First-principles data

Experimentally, Y2O3 (Ia-3) has an electronic permittivity of 3.7 (from n squared). Gd2S3-type Y2O3 (Pnma) was studied in r2SCAN meta-GGA, where its strongest Raman line equals 368 cm-1, its strongest Raman line percent of area equals 21, its strongest Raman line efficiency equals 53 ×10⁻⁹ per cm per sr, its total Raman efficiency equals 260 ×10⁻⁹ per cm per sr and its mean electronic permittivity equals 4.39. Within r2SCAN meta-GGA, Se7 Te1 Zn8 (No. 216) is found to have a strongest Raman line of 174 cm-1, a strongest Raman line percent of area of 26, a strongest Raman line efficiency of 24 ×10⁻⁹ per cm per sr, a total Raman efficiency of 93 ×10⁻⁹ per cm per sr and a mean electronic permittivity of 6.63. Ga4 Ge1 S7 (No. 7) was studied in r2SCAN meta-GGA, where its strongest Raman line equals 268 cm-1, its strongest Raman line percent of area equals 18, its strongest Raman line efficiency equals 490 ×10⁻⁹ per cm per sr, its total Raman efficiency equals 2800 ×10⁻⁹ per cm per sr and its mean electronic permittivity equals 5.47. Ag1 Ga1 O4 Zn2 (No. 121) was studied in r2SCAN meta-GGA, where its strongest Raman line equals 652 cm-1, its strongest Raman line percent of area equals 45, its strongest Raman line efficiency equals 640 ×10⁻⁹ per cm per sr, its total Raman efficiency equals 1400 ×10⁻⁹ per cm per sr and its mean electronic permittivity equals 4.93. C2 Ca1 O6 Sr1 (No. 26) was studied in r2SCAN meta-GGA, where its strongest Raman line equals 270 cm-1, its strongest Raman line percent of area equals 15, its strongest Raman line efficiency equals 22 ×10⁻⁹ per cm per sr, its total Raman efficiency equals 150 ×10⁻⁹ per cm per sr and its mean electronic permittivity equals 2.69. As2 Mg1 (No. 98) was studied in r2SCAN meta-GGA, where its strongest Raman line equals 214 cm-1, its strongest Raman line percent of area equals 39, its strongest Raman line efficiency equals 12000 ×10⁻⁹ per cm per sr, its total Raman efficiency equals 31000 ×10⁻⁹ per cm per sr and its mean electronic permittivity equals 9.33. As1 Ru1 V1 (No. 216) was studied in r2SCAN meta-GGA, where its strongest Raman line equals 217 cm-1, its strongest Raman line percent of area equals 71, its strongest Raman line efficiency equals 9600 ×10⁻⁹ per cm per sr, its total Raman efficiency equals 14000 ×10⁻⁹ per cm per sr and its mean electronic permittivity equals 25.44. BaAg2Te2 (Pnma) was studied in r²SCAN+rVV10 and r²SCAN, where its strongest Raman line equals 133 cm-1, its strongest Raman line percent of area equals 49, its strongest Raman line efficiency equals 2600 ×10⁻⁹ per cm per sr, its total Raman efficiency equals 5500 ×10⁻⁹ per cm per sr and its mean electronic permittivity equals 9.10. Within r2SCAN meta-GGA, Li1 O8 Ta3 (No. 14) is found to have a strongest Raman line of 551 cm-1, a strongest Raman line percent of area of 8, a strongest Raman line efficiency of 130 ×10⁻⁹ per cm per sr, a total Raman efficiency of 1500 ×10⁻⁹ per cm per sr and a mean electronic permittivity of 4.69. Mg1 O6 Sn1 Y2 (No. 146) was studied in r2SCAN meta-GGA, where its strongest Raman line equals 639 cm-1, its strongest Raman line percent of area equals 33, its strongest Raman line efficiency equals 76 ×10⁻⁹ per cm per sr, its total Raman efficiency equals 230 ×10⁻⁹ per cm per sr and its mean electronic permittivity equals 3.80. Be1 Se2 Zn1 (No. 26) was studied in r2SCAN meta-GGA, where its strongest Raman line equals 195 cm-1, its strongest Raman line percent of area equals 34, its strongest Raman line efficiency equals 180 ×10⁻⁹ per cm per sr, its total Raman efficiency equals 520 ×10⁻⁹ per cm per sr and its mean electronic permittivity equals 5.94. When Lu2O3 (Ia-3) is measured, the electronic permittivity is 4. Within r2SCAN meta-GGA, cubic lutetium oxide is found to have a strongest Raman line of 393 cm-1, a strongest Raman line percent of area of 64, a strongest Raman line efficiency of 95 ×10⁻⁹ per cm per sr, a total Raman efficiency of 150 ×10⁻⁹ per cm per sr and a mean electronic permittivity of 3.87. Within r2SCAN meta-GGA, Ga4 O9 Sr3 (No. 2) is found to have a strongest Raman line of 649 cm-1, a strongest Raman line percent of area of 7, a strongest Raman line efficiency of 15 ×10⁻⁹ per cm per sr, a total Raman efficiency of 220 ×10⁻⁹ per cm per sr and a mean electronic permittivity of 3.12. Within r²SCAN+rVV10 and r²SCAN, Cd3 S1 Se2 (No. 9) is found to have a strongest Raman line of 131 cm-1, a strongest Raman line percent of area of 18, a strongest Raman line efficiency of 52 ×10⁻⁹ per cm per sr, a total Raman efficiency of 280 ×10⁻⁹ per cm per sr and a mean electronic permittivity of 6.17. Within r2SCAN meta-GGA, Ba1 Mo2 O11 Se2 (No. 36) is found to have a strongest Raman line of 969 cm-1, a strongest Raman line percent of area of 14, a strongest Raman line efficiency of 260 ×10⁻⁹ per cm per sr, a total Raman efficiency of 1800 ×10⁻⁹ per cm per sr and a mean electronic permittivity of 3.73. Within r2SCAN meta-GGA, Ag2Cu2TiS4 (I-42m) is found to have a strongest Raman line of 397 cm-1, a strongest Raman line percent of area of 35, a strongest Raman line efficiency of 3700 ×10⁻⁹ per cm per sr, a total Raman efficiency of 10000 ×10⁻⁹ per cm per sr and a mean electronic permittivity of 7.33. Mo1 N4 Sr2 Zn1 (No. 59) was studied in r2SCAN meta-GGA, where its strongest Raman line equals 916 cm-1, its strongest Raman line percent of area equals 34, its strongest Raman line efficiency equals 750 ×10⁻⁹ per cm per sr, its total Raman efficiency equals 2200 ×10⁻⁹ per cm per sr and its mean electronic permittivity equals 5.73. Au1 In1 Mg2 Se4 (No. 121) was studied in r²SCAN+rVV10 and r²SCAN, where its strongest Raman line equals 165 cm-1, its strongest Raman line percent of area equals 30, its strongest Raman line efficiency equals 2600 ×10⁻⁹ per cm per sr, its total Raman efficiency equals 8800 ×10⁻⁹ per cm per sr and its mean electronic permittivity equals 6.63. Cd1 Mg1 Se1 Te1 (No. 9) was studied in r²SCAN+rVV10 and r²SCAN, where its strongest Raman line equals 62 cm-1, its strongest Raman line percent of area equals 33, its strongest Raman line efficiency equals 250 ×10⁻⁹ per cm per sr, its total Raman efficiency equals 750 ×10⁻⁹ per cm per sr and its mean electronic permittivity equals 5.65. silver bismuth sulfide (No. 166) was studied in r2SCAN meta-GGA, where its strongest Raman line equals 253 cm-1, its strongest Raman line percent of area equals 57, its strongest Raman line efficiency equals 36000 ×10⁻⁹ per cm per sr, its total Raman efficiency equals 63000 ×10⁻⁹ per cm per sr and its mean electronic permittivity equals 14.63. Al2 Ba1 Ge1 S6 (No. 1) was studied in r2SCAN meta-GGA, where its strongest Raman line equals 317 cm-1, its strongest Raman line percent of area equals 30, its strongest Raman line efficiency equals 710 ×10⁻⁹ per cm per sr, its total Raman efficiency equals 2400 ×10⁻⁹ per cm per sr and its mean electronic permittivity equals 4.86. Within r2SCAN meta-GGA, Al3 As2 Cu1 Se2 (No. 115) is found to have a strongest Raman line of 135 cm-1, a strongest Raman line percent of area of 37, a strongest Raman line efficiency of 1100 ×10⁻⁹ per cm per sr, a total Raman efficiency of 2800 ×10⁻⁹ per cm per sr and a mean electronic permittivity of 7.59. Within r2SCAN meta-GGA, Ca1 O6 Te1 Zn2 (No. 146) is found to have a strongest Raman line of 718 cm-1, a strongest Raman line percent of area of 46, a strongest Raman line efficiency of 170 ×10⁻⁹ per cm per sr, a total Raman efficiency of 370 ×10⁻⁹ per cm per sr and a mean electronic permittivity of 3.81. C15 HfCo2 (No. 227) was studied in r2SCAN meta-GGA, where its strongest Raman line equals 137 cm-1.